Computed values

compound, symmetry, method, remark, "energy of mixing ΔE_mix (reference states: KNbO3 and CsNbO3, both in space group R3m) [meV/atom]"
CsKNb2O6, "R3m, rhombohedral", DFT-PBEsol, doubtful: the cell and its end members may not have kept one structure, 20.47
CsK2Nb3O9, "P3m1, trigonal", DFT-PBEsol, doubtful: the cell and its end members may not have kept one structure, 15.47